DFT results

## DyRh4In3 [I4/mmm]
r²SCAN results
remark: 4f moments left out
net magnetic moment: 0.0 μB/atom

## HgNd [#221]
r²SCAN results
remark: 4f moments left out
net magnetic moment: 0.2 μB/atom

## ZrPd2O6 [#162]
r2SCAN+rVV10 results
formation energy: -1.5 eV/atom

## ZrNi3B2 [P-62m]
PBE results
calculated band gap: 0.0 eV

## HgSrO2 [#15], gap: HSE06, wavelength: 589, thickness: 500
r²SCAN results
calculated Kane energy of the transition across the least direct gap: 0.00 eV

## NbScN2 [#194]
derived from the RPA on formation and cohesion (on PBEsol's orbitals) results
formation energy per N atom by the RPA: -3.49 eV

## Ni6Co2MgCa3 [#160]
r²SCAN results
formation energy: -0.1 eV/atom

## NaNbSe2 [P63/mmc]
HSEsol results
calculated least direct gap: 1.70 eV
density: 5.78 g/cm³
energy above competing phases: -43 meV/atom

## Sr2FeO3 [Immm], start: r²SCAN
DFT (r2SCAN) results
band gap of the r2SCAN run from which G0W0 starts: 1.17 eV

## Lu2CsF7 [#65]
r²SCAN results
volume: 17 Å³/atom

## Ir4SrB4 [#86]
r²SCAN results
calculated band gap: 0.0 eV

## Ir2LaLiH6 [#225]
r²SCAN results
bulk modulus: 129 GPa

## AlPtCoMn [#216], pair: Co Pt
a learned potential, in random cells that it relaxed and DFT didn't results
ordering energy by a learned potential, in cells that it relaxed and DFT didn't: 24 meV per atom

## HfW2N4 [Pnnm]
r²SCAN results
density: 12.65 g/cm³
energy above competing phases: -112 meV/atom
cohesive energy: 7.02 eV/atom
states at Fermi level: 0.02 per eV per atom

## N4Te3 [#225]
r2SCAN+rVV10 results
formation energy: 1.0 eV/atom

## Fe2NaO4 [#82]
r2SCAN+U results
net magnetic moment: 0.1 μB/atom

## La4O8S2 [#5]
r²SCAN results
volume: 17 Å³/atom

## Co5CrGe2 [#123]
PBE results
volume: 12 Å³/atom

## Cu4SiS4 [#215]
r2SCAN+rVV10 results
formation energy: -0.4 eV/atom

## Sr2InTa3O11 [P63/m]
HSE06 results
net magnetic moment: 0.0 μB/atom

## CsLi2LaAs2 [P-3m1]
HSE06 results
calculated least direct gap: 1.51 eV

## CrBa2Cl6 [#2]
r2SCAN+rVV10 results
formation energy: -2.4 eV/atom

## Rh3DyB [#221]
r²SCAN results
remark: 4f moments left out; the magnetic order is undecided
net magnetic moment: 0.1 μB/atom

## BeCN2 [Pna21]
PBE results
density: 3.27 g/cm³
energy above competing phases: 81 meV/atom
cohesive energy: 5.90 eV/atom